Simulation summary

| Compound | Case | Theory | Remark | ε_vert(+1→0) − E_VBM(Si0.5Ge0.5) [eV] | Ionic relaxation energy in charge state 0 after a vertical transition from charge state +1 [eV] | ε_vert(0→+1) − E_VBM(Si0.5Ge0.5) [eV] | Ionic relaxation energy in charge state +1 after a vertical transition from charge state 0 [eV] | Offset ΔQ of the potential energy minima in the configuration coordinate diagram, +1/0 [amu^½ Å] |
|---|---|---|---|---|---|---|---|---|
| interstitial H near the interface of SiO2 on relaxed Si0.5Ge0.5(001) | 8.6 Å from interface 1 inside Si0.5Ge0.5, charge-dependent bonding: 2 Si at +1, 1 Si at -1 | hybrid DFT (HSE06) | one site in one model; a metastable level; this method missed its lab check | 0.73 | 0.08 | 0.57 | 0.08 | 1.4 |